Simulation summary

Formula & Symmetry & Case & Method & Result & experimental value \\
\hline
GaScLi$_{2}$ & Fm$\bar{3}$m & - & r2SCAN & incompressibility 53 GPa & - \\
Co4Ni3B3 & P63mc & (11-20) surface & r2SCAN & specific surface energy 2.59 J/m² & - \\
Ga$_{3}$Sr$_{2}$Si$_{4}$ & C2/m & - & the learned potential PET-MAD, at its own relaxed structure and not DFT's & equilibrium volume predicted by a machine-learned interatomic potential 22.08 Å^3/atom; E$_{f}$ (MLIP energies, MLIP-relaxed geometries) -0.244 eV atom⁻¹; machine-learned force field energy above the hull of competing phases at MLFF-optimised geometries 168 meV/atom & - \\
Li2SiO3 & Cmc21 & - & r2SCAN & formation energy from the elements -2.73 eV atom⁻¹ & formation enthalpy -1649.5 kJ/mol (orthorhombic, 298.15 K) \\
Mn$_{3}$MoTaSi & P6$_{3}$mc & - & r2SCAN & modulus of elasticity in shear 135 GPa; tensile modulus 334 GPa & - \\
Ag4WO5 & C2/m & - & HSE06 & theoretical VBM–CBM gap 2.51 eV & - \\
HfAg$_{2}$O$_{3}$ & P6$_{3}$cm & - & r2SCAN & formation energy from the elements -1.94 eV atom⁻¹ & - \\
NaHgAs & F-43m & - & r²SCAN+rVV10 & modulus of elasticity in shear 23 GPa; tensile modulus 59 GPa & - \\
AlNi$_{2}$Si & Fm$\bar{3}$m & - & r2SCAN & incompressibility 203 GPa & - \\
AlScNiS$_{4}$ & Pnma & - & HSE06+D3 & largest site-resolved magnetic moment 1.56 μ_B; μ$_{0M}$ 0.00 T; energetic preference for ferromagnetism over the lowest-lying alternative ordering -2 meV per magnetic atom & - \\
Ca2SiO4 & Fddd & no spin & r2SCAN & formation energy from the elements -3.31 eV atom⁻¹ & Ca2SiO4 (β, P21/c): formation enthalpy -2308.5 kJ/mol (298 K) \\
ZnRb$_{5}$GeBr$_{3}$ & Pmma & - & r2SCAN & ρ 3.22 g/cm³; decomposition energy (negative if stable) 55 meV/atom; E$_{coh}$ 2.52 eV atom⁻¹ & - \\
Sr3La3CoPd5As6 & P31m & double counting: fixed, bands: r2scan, kelvin: 600 & r²SCAN+DMFT at 600 K with a fixed double counting & magnetic-ion contribution to the states at the poorer edge of the DMFT gap (0 if there is no gap or a wide band sets it) 0.00 % & - \\
NiCoCr$_{3}$GeC & F$\bar{4}$3m & - & r2SCAN & formation energy from the elements -0.06 eV atom⁻¹ & - \\
CrB$_{2}$C$_{2}$ & Pnnm & - & r2SCAN & V/N 8.2 Å^3/atom & - \\
Zn3O2Se & P42/mnm & - & r²SCAN+rVV10 & total magnetic moment per atom 0.00 μB per atom & - \\
NiCoSeS3 & P21 & - & r2SCAN & total magnetic moment per atom 0.17 μB per atom & - \\
Sc3Ge2 & P4/mbm & - & r2SCAN & V/N 20.0 Å^3/atom & - \\
TeSe$_{2}$ & P$\bar{3}$m1 & - & r²SCAN+rVV10 & V/N 27.4 Å^3/atom & - \\
IrFe$_{3}$Ba$_{2}$As$_{4}$ & Ibam & - & r2SCAN & modulus of elasticity in shear 38 GPa; tensile modulus 97 GPa & - \\
Cd$_{2}$TeSe & I$\bar{4}$2d & - & HSE06 & theoretical minimum vertical gap between the valence and conduction bands 1.47 eV & - \\
Cr2Ga & P-3m1 & double counting: fixed, kelvin: 600 & PBEsol+DMFT at 600 K with a fixed double counting, paramagnetic & paramagnetic DMFT band gap 0.0 eV; DMFT mass renormalization 1.50; γ per formula unit (DMFT) 11.5 mJ/(mol K²); largest persistent on-site moment along one axis in the paramagnetic DMFT solution 0.50 μ_B; largest single-axis instantaneous local moment from dynamical mean-field theory 2.12 μ_B & - \\
AuTh$_{4}$As$_{3}$ & Pm$\bar{3}$m & - & HSE06 & HSE06 bulk modulus 105 GPa; G$_{HSE06}$ 52 GPa; elastic modulus E at the HSE06 level 134 GPa & - \\
IrNi$_{2}$Fe$_{2}$ & I4/mmm & - & PET-OMat, harmonic, on a structure that the potential relaxed and DFT didn't & minimum optical mode frequency at Γ from a machine-learning force field (MLFF, imaginary modes negative) 121 cm-1; ω$_{max}$(Γ) (MLIP, no LO-TO splitting) 266 cm-1; lowest phonon frequency at cell-doubling wavevectors from a machine-learning potential (negative if imaginary) -66 cm-1; wavenumber of the largest imaginary mode from a machine-learned force field (written as negative, 0 if absent) -66 cm-1; upper limit of the phonon spectrum predicted by an ML potential 285 cm-1 & - \\